When AgGeF6 [P-1] is calculated with SevenNet-l3i5 (machine-learned potential) (remark: without LO-TO splitting), the maximum zone-center phonon frequency (no LO-TO splitting) is 581 cm⁻¹.